When a surface Hf atom (bonded to 7 O, and to F of the adsorbate; 3.8 Å below the adsorbate-free surface's top heavy atom) beside intact adsorbed BF3 on amorphous HfO2 with 6.7 F atoms/nm² (coverage 0.84 per nm²) is calculated with PBEsol ΔSCF on r²SCAN+rVV10 geometries (remark: its lab check passed, but had no case like this; one small patch, and a learned potential made the glass; the surface is metastable, as it has a lower form; its calibration, in a metal, may not carry over; less sure for a transition metal in a compound), the Hf 4f7/2 core-level binding energy (CLBE, from the surface's pre-adsorption vacuum level, aligned to one measured peak) is 22.19 eV.